Calculated properties

[r²SCAN] KScSnF6 (space group P3): effective mass of conduction electrons within the a–b plane = 1.2 m₀, electron effective mass along c = 2.0 m₀
[r²SCAN] Ta4BC (space group P2/m, no. 10): nearest-neighbour Ta–C distance = 2.20 Å, nearest-neighbour Ta–B distance = 2.22 Å
[r²SCAN] MgNi4As2 (space group P4_2/mnm, no. 136): density of electronic states at εF = 0.50 per eV per atom
[r²SCAN] CaNiAs2 (space group Cmcm, no. 63): volume-normalized absorption cross section of a small nanosphere in water (400–700 nm) = 20 μm²/μm³, volume-normalized absorption cross section of a small nanosphere in water (700–1350 nm) = 7.2 μm²/μm³
[r²SCAN+rVV10] RbHgAuSe2 (space group P2/c, no. 13): number of electrons in occupied 4p states per Rb atom = 6.0, centroid of the occupied Rb 4p PDOS (E_VBM = 0) = -11.31 eV, number of electrons in occupied 5d states per Hg atom = 10, centroid of the occupied Hg 5d PDOS (E_VBM = 0) = -6.81 eV, number of electrons in occupied 5d states per Au atom = 9.6, centroid of the occupied Au 5d PDOS (E_VBM = 0) = -3.39 eV
[HSE] hexagonal tungsten bronze-type aluminum fluoride: computed band gap Eg = 10.26 eV [observed: AlF3 (R-3c): band gap = 11.0 eV (approximate value)]
[r²SCAN] Mg14GaSn (space group Amm2, no. 38): DOS at EF with SOC = 0.38 per eV per atom
[r²SCAN] Cu2MnTiS4 (space group I-42m, no. 121): effective mass of conduction electrons within the a–b plane = 1.5 m₀, electron effective mass along c = 0.63 m₀
[r²SCAN+U+rVV10] CsRb2FeCl5 (space group I4/mcm, no. 140): energy above hull (E_hull) = 6 meV atom⁻¹, calculated density = 3.23 g cm⁻³
[r²SCAN+rVV10] BaZnInBi2 (space group C2/m, no. 12): average atomic basin volume of barium from Bader analysis = 31.4 Å³, average atomic basin volume of zinc from Bader analysis = 19.0 Å³, average atomic basin volume of indium from Bader analysis = 30.8 Å³, average atomic basin volume of bismuth from Bader analysis = 42.0 Å³
[r²SCAN+rVV10] NbSe2Cl2 (space group P-1, no. 2): number of electrons in occupied 4d states per Nb atom = 3.9, number of electrons in occupied 4p states per Se atom = 4.0, centroid of the occupied Se 4p PDOS (E_VBM = 0) = -3.57 eV, number of electrons in occupied 3p states per Cl atom = 5.4, centroid of the occupied Cl 3p PDOS (E_VBM = 0) = -3.69 eV
[r²SCAN] Co2NiPt (space group Pmma, no. 51): DOS at EF with SOC = 0.75 per eV per atom, spin-orbit-corrected cohesive energy E_coh = 4.81 eV/atom